Simulation summary

According to r2SCAN with spin–orbit coupling, p-type conduction in Ba1 Ge1 S2 (P21/c, No. 14) has a 300 K Seebeck coefficient when doped to 1e+18 carriers per cubic centimeter of 559 μV K⁻¹, a 300 K Seebeck coefficient when doped to 1e+19 carriers per cubic centimeter of 361 μV K⁻¹, a 300 K Seebeck coefficient when doped to 1e+20 carriers per cubic centimeter of 170 μV K⁻¹ and a 300 K Seebeck coefficient when doped to 1e+21 carriers per cubic centimeter of 45 μV K⁻¹.
According to r²SCAN, As2 Cu5 O10 (P-1, No. 2) has an averaged Cu self-IFC of 197 N/m, an averaged As self-IFC of 721 N/m and an averaged O self-IFC of 245 N/m.
According to r2SCAN+rVV10, Ba4 In2 S5 Te2 (P4/mbm, No. 127) has a F_vib(50 K) of 24 meV atom⁻¹, a F_vib(100 K) of 18 meV atom⁻¹, a F_vib(200 K) of -7 meV atom⁻¹, a F_vib(298 K) of -43 meV atom⁻¹, a F_vib(600 K) of -198 meV atom⁻¹ and a F_vib(1000 K) of -463 meV atom⁻¹.
According to HSE06 with spin–orbit coupling, p-type conduction in Ag1 Ba1 F5 (P-1, No. 2) has a peak τ-scaled power factor σS²/τ at 300 K of 15 ×10¹⁰ W/(m K² s), a peak τ-scaled power factor σS²/τ at 600 K of 15 ×10¹⁰ W/(m K² s) and a peak τ-scaled power factor σS²/τ at 900 K of 13 ×10¹⁰ W/(m K² s).
At the HSE06 with spin–orbit coupling level, electrons in LBO (LiB3O5) (Pna21) shows a 300 K Seebeck coefficient when doped to 1e+18 carriers per cubic centimeter of -549 μV K⁻¹, a 300 K Seebeck coefficient when doped to 1e+19 carriers per cubic centimeter of -358 μV K⁻¹, a 300 K Seebeck coefficient when doped to 1e+20 carriers per cubic centimeter of -212 μV K⁻¹ and a 300 K Seebeck coefficient when doped to 1e+21 carriers per cubic centimeter of -101 μV K⁻¹.
According to r2SCAN+U, Ni3 O8 Zn2 (P63mc, No. 186) (remark: without LO-TO splitting) has a highest phonon wavenumber at q = 0 (without LO–TO splitting) of 742 1/cm.
According to r2SCAN+U and HSE06, Au2 F8 Ni1 (P21/c, No. 14) has an electronic part of the relative permittivity (εel) of 2.73, a lattice contribution to the permittivity ε_latt of 1.36, a n of 1.65, a birefringence Δn of 0.210, a sub-gap reflectivity R of 0.060 and a clamped-ion polarisability of 13.2 Å³ per formula unit.
At the r2SCAN+U level, Ba2 Mn1 O3 (C2/c, No. 15) (at a temperature of 300 K) shows a lattice contribution to the thermal conductivity of 1.9 W/m·K, an isotope-pure lattice thermal conductivity (LTC) of 1.9 W/m·K, a κL at 100 nm grain size of 1.5 W/m·K, a lattice thermal diffusivity of 0.93 mm²/s, a constant-volume heat capacity of 2.07 MJ/(m³ K) and an anharmonic linewidth/frequency (heat-capacity-weighted, %) of 3.9.
According to r²SCAN, InNbO4 (Pnc2) has a dNN(Nb–O) of 1.87 Å and a dNN(In–O) of 2.13 Å.
At the r2SCAN with spin–orbit coupling level, mobile electrons in P2 Si1 Sr1 (I-42d, No. 122) shows a 300 K Seebeck coefficient when doped to 1e+18 carriers per cubic centimeter of -451 μV K⁻¹, a 300 K Seebeck coefficient when doped to 1e+19 carriers per cubic centimeter of -267 μV K⁻¹, a 300 K Seebeck coefficient when doped to 1e+20 carriers per cubic centimeter of -170 μV K⁻¹ and a 300 K Seebeck coefficient when doped to 1e+21 carriers per cubic centimeter of -84 μV K⁻¹.
At the HSE06 level, Co1 Ge1 Na2 O4 (Pc, No. 7) shows an electronic part of the relative permittivity (εel) of 2.81, a n of 1.68, a birefringence Δn of 0.024, a sub-gap reflectivity R of 0.064 and a clamped-ion polarisability of 9.61 Å³ per formula unit.
According to HSE06 with spin–orbit coupling, mobile electrons in B1 ScN has a peak τ-scaled power factor σS²/τ at 300 K of 10 ×10¹⁰ W/(m K² s), a peak τ-scaled power factor σS²/τ at 600 K of 28 ×10¹⁰ W/(m K² s) and a peak τ-scaled power factor σS²/τ at 900 K of 49 ×10¹⁰ W/(m K² s).